When MgCd2Ti3Ru3Ir3 (Imm2, no. 44) is calculated with LAK (remark: doubtful: it includes the strain energy of another functional's geometry), the energy of mixing from MgTiRuIr and CdTiRuIr in the F-43m structure is -3.160 meV/atom.